Calculated properties

We ran rev-vdW-DF2 on CH3OH adsorbed on Ru(0001) precovered with 1.3 dmbd per nm² (1.59 nm² cell, dmbd: 2,3-dimethylbutadiene) (remark: this method missed its lab check on clean surfaces) and found that its adsorbate binding energy (negative = attractive) is -0.63 eV. When MeCpH adsorbed on Ir(100) (MeCpH: 1-methylcyclopentadiene) is calculated with r2SCAN+rVV10//rev-vdW-DF2 (remark: the same calculation in rev-vdW-DF2 missed its lab check), the adsorbate binding energy (negative = attractive) is -3.50 eV and the E_f (vs. CH₄(g), H₂(g)) is 3.81 eV.